compound  symmetry  case  method  result
TiHfO4  #13  -  DFT (r2SCAN)  shear modulus μ 67 GPa; tensile modulus 178 GPa
Y3NTe3  #14  (100) surface plane  r²SCAN+rVV10  E_surf 0.78 J m⁻²
CuPt4Ba  #187  (10-10) surface plane  DFT (r2SCAN)  E_surf 1.46 J m⁻²
LuGdO3  #62  -  DFT (r2SCAN)  largest atomic magnetic moment 6.85 Bohr magnetons; magnetization 0.00 T; energy of the lowest non-ferromagnetic order relative to the ferromagnetic state -1 meV per magnetic atom
AgPd7O12  P2/m  -  DFT (r2SCAN)  formation enthalpy -0.51 eV per atom
Ga3Hf4Y2N3  #63  -  DFT (r2SCAN)  formation enthalpy -1.27 eV per atom
GaSc8YS10  #2  -  DFT (r2SCAN)  bulk modulus B 75 GPa
Th12AlCs23Se36  #8  -  HSEsol  computed band-gap energy 2.07 eV